Computed values

Compound	Symmetry	Case	Functional	Remark	Magnetic moment [μB/atom]	experiment
tetragonal ErS2	P4/nmm	-	LDA (VWN)	-	0.92	-
calcite-type CoCO3	-	uniaxial strain ε = +1.5% along [0001]	r2SCAN	-	0.00	-
orthorhombic MnCoPtNi	Pmmm	+4.5% isotropic strain within the (001) plane	r2SCAN	-	1.73	-
tetragonal Pb2MnHgO4	P4/mmm	at a pressure of 5 GPa	RPBE	-	0.00	-
tetragonal LiMnAs	P4/nmm	+0.5% isotropic strain within the (001) plane	PBE	-	0.00	-
L12 Pt3Fe	-	-	PBE	not the ground state	1.10	Pt3Fe (disordered fcc, Fm-3m): saturation moment per atom 1 μB (disordered by cold working, low temperature)
Mn2NiCd	P4/mmm	-	LDA	-	1.81	-
PbBiFeTiO6	Imm2	+3% biaxial strain in the (001) plane	r2SCAN	-	0.50	-
Co	Im-3m	-	PBEsol	-	1.74	saturation moment per atom 1.41 μB (bcc)
rhombohedral BiFeO3	R3c	+1.5% isotropic strain within the (0001) plane	WC	not the ground state	0.75	BiFeO3 (perovskite): saturation moment per atom 0.01 μB (in a saturating field, 5 K, weak ferromagnetism of canted antiferromagnet, epitaxial film, SQUID magnetometry)
ZnCrF5	C2/c	-	r2SCAN	-	0.00	-
Fe3SSe2	P3m1	-	PBE	-	1.06	-